Simulation summary

Compound  Symmetry  System  Method  Remark  Result  experimental value
SrPd2Ga2  I4/mmm, tetragonal  -  r2SCAN meta-GGA  -  solar absorptance of a flat surface 29 %; −ε′/ε″ (800 nm) 1.05; optical reflectivity at a wavelength of 800 nm 74 %; T_vis (daylight, 10 nm thick film) 46 %; reflectivity difference ΔR between polarisations at λ = 800 nm 11 points  -
NaAuTe2  P4/mbm, tetragonal  -  HSE06 hybrid DFT  -  computed smallest direct gap 1.05 eV  -
ScNb2O2N3  Cmcm, orthorhombic  -  HSE06 hybrid DFT  -  computed smallest direct gap 2.13 eV  -
rocksalt tin monoarsenide  Fm-3m, cubic  -  r2SCAN+rVV10  -  cell volume per atom 23.4 Å3/atom  -
yttrium orthoborate  C2/c, monoclinic  temperature: 300, grain: 20  Boltzmann equation in PET-MAD, on a structure that the potential relaxed and DFT didn't  -  wave-like tunneling fraction of κ_L at 300 K from the Boltzmann transport equation with a machine learning potential 7 %; MLIP-BTE ratio of four-phonon to total scattering for heat-conducting modes at T = 300 K 3 %; Λ at κ_cum/κ_L = 0.5 (MLP-based phonon BTE, 300 K) 51.5 nm; average lattice thermal conductivity at 300 K for a grain size of 20 nm (BTE, machine-learning potential) 2.38 W/m·K  -
Cu20Ge19O30  P2/m, monoclinic  -  r2SCAN meta-GGA  -  mass density 6.96 g/cm³; energy above the lowest-energy combination of other phases 104 meV/atom; cohesive energy E_c 4.51 eV per atom; total DOS at the Fermi energy 0.12 per eV per atom  -
BiI2Br  Pnma, orthorhombic  -  r2SCAN+D4  -  magnetic moment per atom 0.00 Bohr magnetons per atom  -
LiBeP  P4/nmm, tetragonal  temperature: 600, doping: 20  a constant relaxation time in r2SCAN with spin-orbit coupling  -  Seebeck coefficient at 600 K and an electron concentration of 10²⁰ cm⁻³ in the constant relaxation time approximation -127 μV K⁻¹; CRTA Seebeck coefficient α at a p-type carrier density of 10²⁰ cm⁻³ and 600 K 254 μV K⁻¹  -
BaMg4B5  P4/mmm, tetragonal  -  a learned potential, on a structure that the potential relaxed and DFT didn't  -  V_MLIP (MLIP-relaxed geometry, not DFT-relaxed) 16.09 Å3/atom; E_f (MLIP energy and geometry, not DFT-relaxed) -0.254 eV per atom; ΔE_MLIP vs. competing phases (MLIP-relaxed, not DFT-relaxed) 43 meV/atom  -
Ag3SCl  R3, rhombohedral  -  r2SCAN+rVV10 with independent particles and r2SCAN+rVV10's gap, where absorption reaches 1 per μm  by direct transitions alone, 0.24 eV above the indirect gap  photon energy at which the absorption coefficient reaches 1 μm⁻¹ 1.25 eV  -
Na4Mg5Se5Cl4  Pmmn, orthorhombic  -  HSE06 hybrid DFT  -  computed bandgap energy 2.83 eV  -
La4Ac2TlIn  P4/mmm, tetragonal  -  r2SCAN+rVV10  the magnetic order is undecided  magnetic moment per atom 0.23 Bohr magnetons per atom  -
Sn2(SO4)F2  P2, monoclinic  -  r2SCAN+rVV10  -  magnetic moment per atom 0.00 Bohr magnetons per atom  -
Sc2In6SnC  R-3m, rhombohedral  -  r2SCAN meta-GGA  -  cell volume per atom 23.1 Å3/atom  -
La2MgZrO6  P2_1/c, monoclinic  temperature: 300  PET-OMat, anharmonic (SCPH), on a structure that the potential relaxed and DFT didn't  -  minimum static SCPH frequency in the supercell at 300 K with a machine-learning interatomic potential 53 cm^-1; static frequency of the softest cell-doubling mode at 300 K (SCPH, machine-learned potential) 62 cm^-1; static frequency of the lowest-lying zone-centre optic mode, provided it is polar, at 300 K by SCPH with a machine-learning interatomic potential 82 cm^-1; anharmonicity score σ^A with quantum zero-point fluctuations at 300 K from SCPH using an MLIP 0.23; SCPH phonon free energy at 300 K using a machine learning interatomic potential 22.8 meV/atom; dynamical stabilization temperature (SCPH, machine-learned potential) 0.0 K  -
PbBi2S4  R-3m, rhombohedral  -  DFT (PBEsol)  -  magnetic moment per atom 0.00 Bohr magnetons per atom  -
SrTa2O6  P4/mmm  -  HSE06 hybrid DFT  -  computed smallest direct gap 4.25 eV; mass density 7.39 g/cm³; energy above the lowest-energy combination of other phases 22 meV/atom  SrTa2O6 (orthorhombic, Pnma): band gap 4.4 eV
W2Te3O15  R-3c, rhombohedral  -  a learned potential, Reuss's bound at 300 K, on a structure that the potential relaxed and DFT didn't  -  MLIP-predicted bulk modulus (Reuss average) at 300 K 81.1 GPa  -
Na2Ge3P3  C2/m, monoclinic  -  r2SCAN meta-GGA  -  electronic dielectric constant 8.03  -
MnFe6Rh  R-3m  -  r2SCAN meta-GGA  -  formation energy from the elements -0.03 eV per atom  -
SrIF  P63/mmc  -  r2SCAN, of the electrons alone, at long wavelengths  -  n 1.844; optical birefringence 0.008  -
GaThN  Cmcm, orthorhombic  wavelength: 1064, thickness: 10  r2SCAN meta-GGA  -  minimum principal-axis plasma energy ħω_p,min 0.88 eV; ratio of the two largest principal plasma energies (smaller/larger) 0.97; photon-energy span of the optically clear window above the lowest-lying plasmon mode 0.00 eV; optical reflectivity at a wavelength of 1064 nm 62 %; −ε′/ε″ (1064 nm) 0.54; lightness L* 63  -
Bi2MgHfO6  P2_1/c, monoclinic  -  r2SCAN meta-GGA  -  cell volume per atom 12.9 Å3/atom  -
KSO2Cl  P2_1, monoclinic  -  HSE06 hybrid DFT  -  computed smallest direct gap 4.52 eV  -